the Zr-Pd compound ZrPd (P4/nmm) was studied in DFT-PBEsol (remark: doubtful: differences from other cells or methods may come from unequal k-meshes, smearings or other settings), where its isotropic shear modulus μ (Hill approximation) equals 49.90 GPa, its VRH-averaged elastic modulus E equals 133.6 GPa, its second-order elastic constant C11 equals 169.7 GPa, its second-order elastic constant C12 equals 132.6 GPa, its second-order elastic constant C13 equals 106.5 GPa and its second-order elastic constant C33 equals 213.7 GPa.